Computed values

hydroxylated (-111) surface of monoclinic HfO2 with 2.3 terminal and 2.3 bridging OH groups per nm², surface Hf atom (bonded to 5 O, and to Cl of the adsorbate; 1.6 Å below the adsorbate-free surface's top heavy atom) beside intact adsorbed WCl6, adsorbate coverage of 0.76 per nm² by r2SCAN ΔSCF on r2SCAN+rVV10 geometries (remark: its lab check passed, but had no case like this; at best metastable, as a reacted form is lower; a bond of the surface opens; less sure for a transition metal in a compound) -> Hf 4f7/2 relative binding energy (substrate line set to zero) 0.17 eV, initial-state part of BE(Hf 4f7/2) − BE(substrate Hf 4f7/2) 0.12 eV, Hf 4f7/2 XPS shift due to final-state effects, measured from the substrate's own peak 0.05 eV